Simulation summary

rubidium lanthanum sulfide RbLaS2 (R-3m), +1.6% [0001] uniaxial strain
functional: MACE-MPA-0+D3(BJ) (machine-learned potential)
strain energy: 1.249 meV atom⁻¹
uniaxial tensile stress (negative in compression): 0.837 GPa

tetragonal MnFeSe$_2$ (P$\bar{4}$m2)
functional: DFT (PBE)
mean density of states in a window of roughly ±0.2 eV centred on E$_F$: 0.751 states/eV per atom
average v$_F$: 2.731 10⁵ m/s
electron spin polarization in an energy window around E$_F$: 11.84 %
max. atomic spin moment m$_s$: 1.881 Bohr magnetons

hexagonal AlBP$_2$ (P$\bar{6}$m2)
functional: PBE+D3(BJ)
remark: doubtful: the cell's symmetry or starting geometry may have kept it from a lower structure
mean density of states in a window of roughly ±0.4 eV centred on E$_F$: 0.312 states/eV per atom

tetragonal RbCuAlN$_2$ (P$\bar{4}$m2), (001) biaxial strain, ε = +1.5%
functional: PW91
calculated E$_g$: 0.0 eV

MnFeRuNi5 (Pmm2)
functional: DFT (PBE)
mean density of states in a window of roughly ±0.2 eV centred on E$_F$: 1.061 states/eV per atom
electron spin polarization in an energy window around E$_F$: 1.64 %
max. atomic spin moment m$_s$: 2.776 Bohr magnetons

trigonal GdYbAl$_2$O$_6$ (P$\bar{3}$m1), pressurized to 10 GPa
functional: DFT (PBEsol)
volume strain ε$_V$: -4.713 %

monoclinic PdPtGeSi (Pm), ε = -3.6% along [001], all other strain components zero
functional: DFT-LDA
mean density of states in a window of roughly ±0.4 eV centred on E$_F$: 0.265 states/eV per atom

orthorhombic Ag$_5$In$_3$Sb$_4$ (Pmm2), (001) biaxial strain, ε = +0.8%
functional: DFT (PBEsol)
V/N: 23 Å³/atom